First-principles data

Crystal  Symmetry  Theory  V/N [A^3/atom]
Cs2Tl2IrO4  C2/m, monoclinic  r²SCAN+rVV10  22.4